Computed values

* KLiAgF6 [P-31c]: GGA-PBEsol energy of formation -1.81 eV per atom
* trigonal ordered ScSb₀.₅As₀.₂₅P₀.₂₅ [P3̄m1, no. 164]: GGA-PBEsol density of states within about 0.2 eV of the Fermi level 0.334 states/eV per atom, shear modulus (Hill average) 44.45 GPa, Young's modulus (Hill average) 113.4 GPa, elastic constant C11 119.7 GPa, elastic constant C12 53.52 GPa, elastic constant C13 69.97 GPa
* hexagonal LuZn₂ [P6/mmm, no. 191]: DFT-LDA density of states within about 0.2 eV of the Fermi level 0.623 states/eV per atom, mean Fermi velocity 5.611 10⁵ m/s
* orthorhombic CoNi₃Si₈ [Cmmm, no. 65], +1.5% biaxial strain parallel to (010): GGA-PBEsol density of states within about 0.4 eV of the Fermi level 0.210 states/eV per atom, energy relative to the unstrained cell 3.450 meV/atom, mean in-plane stress, positive in tension 2.807 GPa